{"formula": "ZnMnTeSe", "sg": "R3m", "xc": "r2SCAN+rVV10", "absolute value of the spin moment μ_S at the Mn site (SOC included) [Bohr magnetons]": 4.28}
{"formula": "W2Mo8Cr", "sg": "C2/m, monoclinic", "xc": "DFT-r2SCAN", "remark": "metallic, and in good metals electrons carry most of the heat", "ratio of bulk modulus to shear modulus": 2.01, "compressional wave velocity [km s⁻¹]": 6.05, "shear sound velocity [km s⁻¹]": 3.31, "Debye sound velocity v_D [km s⁻¹]": 3.69, "Θ_D [K]": 441, "minimum lattice thermal conductivity κ_min [W/(m·K)]": 1.1}
{"formula": "K3Fe2Se4", "sg": "Pnma, orthorhombic", "xc": "r2SCAN+rVV10", "elastic constant C11 [GPa]": 41.4, "elastic constant C12 [GPa]": 14.9, "elastic constant C13 [GPa]": 17.1, "elastic constant C22 [GPa]": 46.4, "elastic constant C23 [GPa]": 14.9, "elastic constant C33 [GPa]": 40.9}
{"formula": "C4H10TeS2Br4", "sg": "P1", "xc": "r2SCAN+rVV10", "hole mass along an axis tilted 25° from [011] [mₑ]": 2.8, "hole mass along an axis tilted 11° from [1−11] [mₑ]": 7.0, "hole mass along an axis tilted 21° from [110] [mₑ]": 13}
{"formula": "VRuIr6", "sg": "P4/mmm", "xc": "DFT-r2SCAN", "remark": "metallic, and in good metals electrons carry most of the heat", "electron thermal conductivity k_e at 300 K (WF law) [W/(m·K)]": 53, "ratio of bulk modulus to shear modulus": 1.55, "compressional wave velocity [km s⁻¹]": 5.86, "shear sound velocity [km s⁻¹]": 3.45, "Debye sound velocity v_D [km s⁻¹]": 3.82, "Θ_D [K]": 473, "minimum lattice thermal conductivity κ_min [W/(m·K)]": 1.2}
{"formula": "SrNi4Ge4", "sg": "I4/m, tetragonal", "xc": "DFT-r2SCAN", "ω_p [eV]": 2.09, "root mean square (RMS) electron velocity on the Fermi surface [×10⁵ m/s]": 4.05, "resistivity–mean free path product (ρλ) [×10⁻¹⁶ Ω m²]": 50.8, "ħω_p,min [eV]": 1.88, "largest principal value of ω_p [eV]": 2.45, "ρλ product along the best axis [×10⁻¹⁶ Ω m²]": 39.4}
{"formula": "La2ZnSn", "sg": "Fm-3m, cubic", "xc": "DFT-r2SCAN", "DOS at E_F [per eV per atom]": 0.62}
{"formula": "SrN2I2", "sg": "C2/m", "xc": "r2SCAN+rVV10", "mean Bader charge on strontium atoms [e]": 1.54, "mean Bader charge on nitrogen atoms [e]": -0.01, "mean Bader charge on iodine atoms [e]": -0.76}
{"formula": "Cs2Li2VTe4", "sg": "C222, orthorhombic", "xc": "r2SCAN+rVV10", "mean Bader charge on cesium atoms [e]": 0.78, "mean Bader charge on lithium atoms [e]": 0.87, "mean Bader charge on vanadium atoms [e]": 1.18, "mean Bader charge on tellurium atoms [e]": -1.12}
{"formula": "PdTeSe4", "sg": "C2/m, monoclinic", "xc": "r2SCAN+rVV10", "ε′(633 nm)": 15, "imaginary part of the dielectric constant at a wavelength of 633 nm": 26}
{"formula": "CaAl2GeO6", "sg": "C2/c", "xc": "r2SCAN shifted to the HSE06 gap", "RI at 589 nm (vibration direction 6° from a)": 1.66, "RI at 589 nm (along b)": 1.68, "refractive index at 589 nm nearly normal to the ab plane": 1.73}
{"formula": "Mg3Zn8Ga", "sg": "R3m", "xc": "DFT-r2SCAN", "interband contribution to ε_2 at 3 eV": 8.7, "interband contribution to ε_2 at 5 eV": 1.6}
{"formula": "Na2HoPuTe4", "sg": "P2/m, monoclinic", "xc": "r2SCAN+rVV10 shifted to the HSE06 gap", "remark": "4f levels left out", "theoretical E_onset − E_g [eV]": 0.07, "E_onset (direct absorption, α = 10/μm) [eV]": 2.60, "α_direct at λ = 589 nm [per μm]": 4.1, "η_max of an ideal 0.5 μm thick solar cell (direct transitions only) [%]": 24.1}
{"formula": "CaCu6Al6", "sg": "Immm", "xc": "DFT-r2SCAN", "interband contribution to ε_2 at 0.5 eV": 86, "interband contribution to ε_2 at 0.75 eV": 48, "interband contribution to ε_2 at 1 eV": 42, "interband contribution to ε_2 at 1.25 eV": 34, "interband contribution to ε_2 at 1.5 eV": 27, "interband contribution to ε_2 at 2 eV": 19}
{"formula": "Ti5NbSb2", "sg": "P-4m2, tetragonal", "xc": "DFT-r2SCAN", "elastic constant C11 [GPa]": 250, "elastic constant C12 [GPa]": 58.7, "elastic constant C13 [GPa]": 71.1, "elastic constant C33 [GPa]": 254, "elastic constant C44 [GPa]": 49.4, "elastic constant C66 [GPa]": 48.6}
{"formula": "RaBi2O6", "sg": "P-31m, trigonal", "xc": "r2SCAN shifted to the HSE06 gap", "long-wavelength limit of the optical refractive index n_∞": 2.00, "ε_∞": 3.99, "real refractive index (589 nm)": 2.09, "long-wavelength refractive-index anisotropy": 0.052, "birefringence Δn at 589 nm": 0.062, "E_onset (direct absorption, α = 1/μm) [eV]": 3.20}